Calculated properties

We ran SevenNet-0 (machine-learned potential) on Tl2Ag2AsCl (#31) and found that its compression modulus is 24 GPa. We ran WC on Hg(B) (site 3 of 3) in Al2B3P5 (#8) (1 in 9) and found that its calculated largest energy gap near the Fermi level is 0.648 eV and its calculated energy separation between the highest filled and lowest empty states is 0.000 eV. When the (10-10) surface plane of CoRh (#166) (3.8 Å film) is calculated with PET-OMat-S (machine-learned potential), the surface energy γ is 2.26 J/m². We ran LDA on Ti2N2O (Cmc21) (remark: doubtful: it includes the strain energy of another functional's geometry) and found that its E_f is -2.12 eV per atom. When a sheet of ordered In0.5Ga0.5Se0.5Te0.5 (#156) (1 layer) is calculated with PBE+D3 (remark: doubtful), the EA is 3.37 eV. When the (11-20) surface of wurtzite MgSe (P63mc) (4.2 Å film) is calculated with HSE06@PBE, the EA is 3.05 eV. When the (11-20) surface plane of ordered AlP0.5As0.5 (#156) (7.9 Å film) is calculated with PBE, the average nearest-neighbour interatomic distance is 2.374 Å, the film thickness t from the outermost nuclear positions is 6.577 Å and the smallest interatomic separation is 2.322 Å. We ran r2SCAN on TiRu2Nb (#225) and found that its average band velocity magnitude at EF is 3.587 10⁵ m/s. When I(S) (next to 3 Zr) in MoZrS4 (#187) (under -1.6% of biaxial strain in the (0001) plane, 1 in 16) is calculated with r2SCAN+D3(BJ)-ATM, the substitution energy is 0.65 eV. We ran LDA on scacchite (manganese dichloride) (remark: not the ground state) and found that its highest spin moment of any atom is 4.300 μB. When Bi2NiPd (#164) is calculated with PBE, the stiffness matrix element C13 is 76.76 GPa, the stiffness matrix element C33 is 122.8 GPa, the stiffness matrix element C44 is 41.11 GPa, the Poisson's ratio (Hill) is 0.354, the longitudinal wave speed cL in a polycrystal is 3.398 km/s and the polycrystalline transverse sound velocity is 1.616 km/s. We ran PBEsol on the (0 0 1) surface plane of ordered Zr0.2Ti0.8N (#87) (6.5 Å film) and found that its electron work function is 2.81 eV. When zinc-blende gallium(III) nitride (#216) is calculated with HSE06@PBE, the calculated energy band gap is 2.75 eV. Measurements on it find a band gap of 3.23 eV (cubic, 300 K). When B3 aluminium phosphide is calculated with PBE, the calculated largest energy gap near the Fermi level is 1.633 eV and the calculated energy separation between the highest filled and lowest empty states is 1.633 eV. In experiments on it, the band gap is 2.49 eV. We ran MACE-MPA-0 (machine-learned potential) on ordered OsRuGe0.5Sn1.5 (#1) and found that its volume is 16.7 Å³/atom. We ran rev-vdW-DF2 on a sheet of AlFeO2Cl2 (#25) (1 layer) (remark: not the ground state) and found that its average nearest-neighbour interatomic distance is 2.052 Å, its thickness between the outermost atoms is 5.165 Å, its unit-cell parameter a is 3.202 Å and its cell parameter along the b axis is 3.699 Å. We ran PBE on the (0 1 0) surface plane of VTiSi4 (#38) (5.2 Å film) and found that its average nearest-neighbour interatomic distance is 2.476 Å, its film thickness t from the outermost nuclear positions is 3.843 Å and its smallest interatomic separation is 2.407 Å. When a (110) film of SiO2 (silicon dioxide) (about 11 Å thick, with S for the outermost O) is calculated with HSE06, the calculated Eg^dir is 4.349 eV. When the (1 0 0) surface plane of MnP-type nickel monosilicide (#62) (10.3 Å film) is calculated with LDA (remark: doubtful: it includes the strain energy of another functional's geometry), the surface energy γ is 2.57 J/m². We ran r2SCAN on P(Ge) in Si4Ge3C (#215) (1 in 24) and found that its DOS within ~0.4 eV of EF is 0.079 states/eV per atom. When BeLiAs (#129) is calculated with B3LYP, the calculated largest energy gap near the Fermi level is 2.357 eV and the calculated energy separation between the highest filled and lowest empty states is 2.357 eV. We ran PET-MAD-S 1.6 (machine-learned potential) on C substituting for N (next to 6 W) in TaW2N3 (P-6m2) (1 in 12) and found that its substitution energy is -0.29 eV. When the (10-10) surface plane of Ga5AlN6 (#157) (4.8 Å film) is calculated with HSE06@PBE, the calculated Eg^dir is 2.490 eV. We ran MACE-MPA-0 (machine-learned potential) on ordered Hf0.5Zr0.5N (#187) and found that its G_VRH is 150.2 GPa, its Young's modulus E in the Hill approximation is 375.0 GPa, its stiffness matrix element C11 is 462.8 GPa, its stiffness matrix element C12 is 138.9 GPa, its stiffness matrix element C13 is 131.9 GPa and its stiffness matrix element C33 is 507.3 GPa. We ran r2SCAN on the (100) surface of PdNiGaAs (Pmn21) (5.2 Å film) and found that its surface energy γ is 1.25 J/m². When PdRuSi4 (#166) is calculated with MACE-MPA-0 (machine-learned potential), the E_f is -0.27 eV per atom. When the (0 1 0) surface plane of α-vanadia (5.8 Å film) is calculated with LDA, the EA is 5.52 eV. Experimentally, V2O5 (Pmmn) has an electron affinity of 6.46 eV. When the (110) surface of Co (Fm-3m) (5.0 Å film) is calculated with PBE, the DOS within ~0.2 eV of EF is 1.229 states/eV per atom, the DOS spin polarization near EF is -72.01 % and the highest spin moment of any atom is 1.817 μB. When the (1 1 0) surface plane of WGeSi (#107) (6.9 Å film) is calculated with PW91 (remark: doubtful: it includes the strain energy of another functional's geometry), the surface energy γ is 1.85 J/m². We ran PBEsol on ScMg2 (#194) and found that its DOS within ~0.4 eV of EF is 1.063 states/eV per atom. We ran HSEsol on a (001) film of ScN (scandium mononitride) (about 9 Å thick, with Al for the outermost Sc) and found that its calculated Eg^dir is 1.507 eV. We ran r2SCAN on the (1 0 0) surface plane of ordered Ge0.5SiSn0.5C (#119) (6.9 Å film) and found that its average nearest-neighbour interatomic distance is 2.003 Å, its film thickness t from the outermost nuclear positions is 5.635 Å and its smallest interatomic separation is 1.812 Å.